DFT results

crystal; symmetry; case; method; remark; result
B2 AuMg; Pm-3m; neutral Au vacancy, 32-atom cell; GGA-PBEsol; -; DOS within ~0.4 eV of E_F 0.280 states/eV per atom
SnSi5C4Ge2; P3m1, no. 156; -; r²SCAN; -; DOS within ~0.4 eV of E_F 0.114 states/eV per atom
CdPd15Si8; Cm, no. 8; -; GGA-PBEsol; -; DOS within ~0.4 eV of E_F 0.231 states/eV per atom
CoNi2PdSi8; Pmm2, no. 25; -; LAK; -; DOS within ~0.4 eV of E_F 0.176 states/eV per atom
PtPdTe4; P-3m1, no. 164; -; GGA-PBE; -; DOS within ~0.4 eV of E_F 0.429 states/eV per atom
MgCu2-type LuAl2; -; neutral interstitial hydrogen, 24-atom cell; GGA-PBEsol; -; DOS within ~0.4 eV of E_F 0.458 states/eV per atom
HfSTe; P-3m1, no. 164; -; LDA; -; DOS within ~0.4 eV of E_F 0.278 states/eV per atom
HfZr5N6; Pmmm; P substituting for N (site 4 of 4), 1 in 12; AM05; -; DOS within ~0.4 eV of E_F 0.319 states/eV per atom
NiAs-type SnCu; -; -; GGA-PBEsol; -; DOS within ~0.4 eV of E_F 0.300 states/eV per atom
Ge; -; substitutional boron atom, 1 in 32; GGA-PBEsol; -; DOS within ~0.4 eV of E_F 0.142 states/eV per atom
Ta5NbN6; P-6, no. 174; neutral tantalum-site vacancy (site 3 of 4), 36-atom cell; GGA-PBEsol; -; DOS within ~0.4 eV of E_F 0.196 states/eV per atom
NbSe2; -; bismuth-for-niobium substitution in a sheet, 25% Bi; WC; doubtful; DOS within ~0.4 eV of E_F 0.527 states/eV per atom
TiAl; C2/m; V substituting for Ti, 1 in 18; r2SCAN+rVV10; -; DOS within ~0.4 eV of E_F 0.624 states/eV per atom
CuAl2; P-3m1, no. 164; manganese-for-copper substitution, 1 in 9; GGA-PBEsol; doubtful; DOS within ~0.4 eV of E_F 0.342 states/eV per atom
PtCuAl3; P3m1, no. 156; neutral interstitial platinum, 30-atom cell; RPBE; -; DOS within ~0.4 eV of E_F 0.224 states/eV per atom
β-ZrSi; -; neutral interstitial nitrogen, 24-atom cell; GGA-PBE; -; DOS within ~0.4 eV of E_F 0.384 states/eV per atom
MgAl4; P-1, no. 2; -; PBE+D3(BJ); -; DOS within ~0.4 eV of E_F 0.381 states/eV per atom
CuCr2Se4; I41/amd, no. 141; cobalt-for-chromium substitution, 1 in 8; LDA; -; "DOS within ~0.4 eV of E_F 0.395 states/eV per atom; spin polarisation in the vicinity of the Fermi level 52.49 %; total spin magnetic moment of the cell 17.42 Bohr magnetons; largest single-site spin moment (m_max) 2.494 Bohr magnetons"
ThCu2H2; P6/mmm, no. 191; -; GGA-PBEsol; -; DOS within ~0.4 eV of E_F 0.477 states/eV per atom
TaS2; -; two-dimensional (2D) nanosheet; GGA-PBEsol; doubtful; DOS within ~0.4 eV of E_F 0.603 states/eV per atom
Li2Fe2PAs; P4mm, no. 99; neutral antisite lithium on the phosphorus sublattice, 24-atom cell; GGA-PBEsol; -; "DOS within ~0.4 eV of E_F 0.527 states/eV per atom; spin polarisation in the vicinity of the Fermi level -28.58 %; total spin magnetic moment of the cell 5.994 Bohr magnetons; largest single-site spin moment (m_max) 1.753 Bohr magnetons"
ZrCo2; Fd-3m, no. 227; molybdenum-for-cobalt substitution, 25% Mo; LDA; -; DOS within ~0.4 eV of E_F 1.096 states/eV per atom
Ta4NbWC2N4; Imm2; -; LDA; -; "DOS within ~0.4 eV of E_F 0.143 states/eV per atom; mixing enthalpy with respect to Amm2 Ta2NbCN2 and Amm2 Ta2WCN2 -16.59 meV per atom"
PtMoSe3Te; P3m1, no. 156; neutral molybdenum-site vacancy, 24-atom cell; rev-vdW-DF2; -; DOS within ~0.4 eV of E_F 0.721 states/eV per atom